OFR2 gives neutral interstitial H (H_i) in Mo2 Ta3 [I4/mmm] (25-atom cell, Mo-rich growth conditions) (remark: doubtful: it includes the strain energy of another functional's geometry) a ΔE_f of -0.35 eV.

DFT (LDA) predicts that neutral interstitial O (O_i) in C1 P1 Sb2 Ti4 [P-3m1] (32-atom supercell, referenced to the pure elements) (remark: doubtful: it includes the strain energy of another functional's geometry) has a ΔE_f of -2.26 eV.

DFT-PBEsol predicts that a neutral Si vacancy (V_Si) (site 1 of 7) in ordered Sn0.3Si0.7 [Imm2] (30-atom cell, Sn-rich growth conditions) has a ΔE_f of 2.94 eV.

r2SCAN+SOC predicts that a neutral Ir vacancy (V_Ir) (5-fold site) in Ir3 La2 Si4 Ti1 [P-4m2] (30-atom supercell, referenced to the pure elements) (remark: doubtful: it includes the strain energy of another functional's geometry) has a ΔE_f of 2.33 eV.

DFT (r2SCAN) gives a neutral Ba vacancy in Ba2IrCuO6 [I4/m] (30-atom cell, from the pure elements) (remark: not the ground state; doubtful) a ΔE_f of 8.65 eV.

PET-OMAD-S (machine-learned potential) gives a neutral N vacancy (V_N) (site 2 of 3) in Al1 Ga6 N3 P4 [R3m] (56-atom supercell, referenced to the pure elements) a ΔE_f of 2.38 eV.

PET-OMat-S (machine-learned potential) gives neutral Sb on the P site (Sb_P) (site 1 of 3) in ordered Ga0.5Al0.5P0.5Sb0.5 [P3m1] (48-atom supercell, referenced to the pure elements) a ΔE_f of 0.55 eV.

MACE-MPA-0 (machine-learned potential) gives a neutral W vacancy (V_W) (site 1 of 2) in Mo1 Si10 Ta2 W2 [Fmm2] (45-atom supercell, referenced to the pure elements) a ΔE_f of 3.06 eV.

SevenNet-l3i5 (machine-learned potential) gives a neutral O vacancy (site 2 of 4) in Ba4Sc3O10 [I4/mmm] (34-atom cell, from the pure elements) a ΔE_f of -0.13 eV.

hybrid DFT (HSE06) predicts that a neutral C vacancy (V_C) (site 2 of 4) in ordered Si3.5Ge1.5C2 [P1] (28-atom supercell, referenced to the pure elements) (remark: doubtful: it includes the strain energy of another functional's geometry) has a ΔE_f of 1.30 eV.

DFT-PBEsol predicts that neutral Se on the Te site (Se_Te) (site 3 of 3) in Sb2 Se1 Te2 [P-1] (30-atom supercell, referenced to the pure elements) (remark: doubtful: it includes the strain energy of another functional's geometry) has a ΔE_f of -0.24 eV.

r2SCAN+D3(BJ) predicts that a neutral I-on-Br antisite in Y2O2BrI [P4mm] (48-atom cell, from the pure elements) has a ΔE_f of 0.59 eV.

DFT-PBEsol gives a neutral Nb vacancy (V_Nb) in Nb2 O6 Sr1 Ti2 [P4/mmm] (33-atom supercell, referenced to the pure elements) a ΔE_f of 2.22 eV.

PET-OMat-S (machine-learned potential) gives a neutral Ag vacancy (V_Ag) (site 3 of 3) in Ag5 Ga4 Zn2 [P-1] (33-atom supercell, referenced to the pure elements) a ΔE_f of 0.49 eV.

DFT (LDA) predicts that a neutral Se-on-Sb antisite in SbSeCl [P21/m] (24-atom cell, from the pure elements) has a ΔE_f of 1.76 eV.

r2SCAN+SOC gives a neutral Y vacancy (V_Y) in Pd1 Rh1 Y2 [P4/mmm] (32-atom supercell, referenced to the pure elements) (remark: doubtful: it includes the strain energy of another functional's geometry) a ΔE_f of 2.71 eV.

DFT (r2SCAN) gives neutral Co on the Al site (Co_Al) in Al3 Co1 Si2 Y3 [P31m] (27-atom supercell, referenced to the pure elements) a ΔE_f of 0.98 eV.

r2SCAN+rVV10 gives a neutral O vacancy (V_O) (4-fold site) in Al2 Bi1 Fe1 O6 [R3] (40-atom supercell, referenced to the pure elements) (remark: not the ground state) a ΔE_f of 3.88 eV.

PET-MAD-S 1.6 (machine-learned potential) predicts that a neutral Ca-on-Zn antisite in Ca2Pt4ZnSi3 [P-4m2] (40-atom cell, from the pure elements) has a ΔE_f of 0.49 eV.

PET-OMAD-S (machine-learned potential) predicts that a neutral W vacancy (V_W) in Nb6 Rh1 W1 [Pm-3] (32-atom supercell, referenced to the pure elements) has a ΔE_f of 2.41 eV.

DFT (r2SCAN) predicts that a neutral O interstitial in MgZn5O6 [P-4m2] (48-atom cell, from the pure elements) has a ΔE_f of 1.85 eV.

DFT-PBEsol predicts that a neutral P vacancy (site 1 of 2) in TaNbAsP [P1] (24-atom cell, from the pure elements) has a ΔE_f of 4.75 eV.

revTPSS gives a neutral Pt vacancy (next to 3 Ga) in Mg4Pt2GaSi [P-6m2] (32-atom cell, from the pure elements) (remark: doubtful: it includes the strain energy of another functional's geometry) a ΔE_f of 3.73 eV.

hybrid DFT (HSE06) gives a neutral In vacancy (V_In) in Cu1 In1 Sc1 [P6_3/mmc] (36-atom supercell, referenced to the pure elements) (remark: doubtful: it includes the strain energy of another functional's geometry) a ΔE_f of 2.13 eV.